Computed values

Q: What does r²SCAN+D3(BJ)-ATM give for a (100)-oriented surface of orthorhombic SrCuO2 (film 3.6 angstroms in thickness) (remark: doubtful)?
A: The work function is 1.6 eV.

Q: What does rVV10 give for a sheet of In2ZrSe3 in P21/m (2 layers)?
A: The electron affinity is 4.0 eV.

Q: What does HISS give for the (11-20) surface of BaVF6 in R-3m (3.7 Å film)?
A: The computed band gap is 4.8 eV.

Task: estimate the r²SCAN result for NbTi5O12 in C2/m.
Answer: density of states within about 0.4 eV of the Fermi level 0.453 states/eV per atom

Q: What does HSE give for Sr2CaGa2P4 in P1?
A: The volume is 24 Å³/atom.

Q: What does GGA-PBEsol give for Nb5W2 in I4/mmm?
A: The volume is 17 Å³/atom.

Task: estimate the GGA-PBEsol result for Cl incorporated on the S sublattice (site 2 of 2) in BaHf4S8 in R-3m (sublattice concentration 1/16).
Answer: substitution energy 0.4 eV

Task: estimate the PET-MAD-S 1.6+D3(BJ) (machine-learned potential) result for Br substituting for Se in Hf2TiS4Se2 in P-3m1 (1 in 8).
Answer: substitution energy -0.5 eV